Ca3InN3 [P63/m], (0001) surface, 5.0 Å film | PBEsol | ionisation energy: 4.03 eV
AuSb [R-3m] | vdW-DF | electronic density of states near the Fermi level (within about 0.4 eV): 0.457 states/eV per atom
Sr6Ga5N [R-3c], neutral vacant strontium site, 24 atoms/cell | r2SCAN | electronic density of states near the Fermi level (within about 0.4 eV): 0.348 states/eV per atom
SrAuCuSi2 [I-4m2] | PBEsol | electronic density of states near the Fermi level (within about 0.2 eV): 0.311 states/eV per atom | G_H: 52.03 GPa | Hill Young's modulus E_H: 132.4 GPa | elastic stiffness constant C11: 167.2 GPa | elastic stiffness constant C12: 36.03 GPa | elastic stiffness constant C13: 75.43 GPa
Cu [Fm-3m] | PBEsol | electronic density of states near the Fermi level (within about 0.4 eV): 0.296 states/eV per atom
Ca4Pd3AuAl4Ge4 [R3m] | r2SCAN-L | electronic density of states near the Fermi level (within about 0.4 eV): 0.409 states/eV per atom
ordered FeSi0.25Ge0.75 [Im-3m] | r2SCAN | ρ: 8.624 g/cm3 | nearest-neighbor distance averaged over all atoms: 2.448 Å | a: 5.654 Å | average distance d_avg from Si to the 8 nearest atoms: 2.448 Å | average distance d_avg from Ge to the 8 nearest atoms: 2.448 Å
NbMoPt2Al4 [Pmm2] | r2SCAN+SOC | electronic density of states near the Fermi level (within about 0.4 eV): 0.602 states/eV per atom